r²SCAN predicts that TiTaNbRh in F-43m, No. 216 (remark: doubtful) has a mean Fermi velocity ⟨vF⟩ of 3.039 10⁵ m/s. HSE gives Ca3GeO5 in P-43m, No. 215 a mean atomic volume of 14.4 Å^3/atom. r²SCAN predicts that K3LuBrCl5 in P1, No. 1 (on the lattice of Rb3LuBrCl5) has a calculated direct gap Eg,dir of 5.408 eV. rVV10 predicts that TaPt5 in Cmmm has a N(E) within ~0.2 eV of EF of 0.756 states/eV per atom. PET-OMat-S (machine-learned potential) gives CaRuSn in P4/nmm, No. 129 a second-order elastic constant C44 of 11.72 GPa, a Voigt-Reuss-Hill Poisson ratio ν_VRH of 0.297, a longitudinal wave velocity of the polycrystalline aggregate of 3.906 km/s, an isotropic aggregate VS of 2.100 km/s and a Debye temperature from elastic wave velocities of 241.2 K. r²SCAN gives AgZnPO4 in I-4, No. 82 (+1.6% biaxial strain in the (001) plane, other dimensions held) a lowest q = 0 optical phonon frequency ν_opt (minus sign if imaginary) of 69.17 cm⁻¹, an average electronic part of the relative permittivity of 2.878, a directionally averaged long-wavelength refractive index of 1.696 and an optical anisotropy Δn (ne − no) of -0.015. r²SCAN predicts that Ru5Si in P2/m has a mean atomic volume of 13.4 Å^3/atom. Stillinger-Weber (force field) predicts that Zn2HgSeTe2 in Cm, No. 8 has a lowest q = 0 optical phonon frequency ν_opt (minus sign if imaginary) of 57.80 cm⁻¹.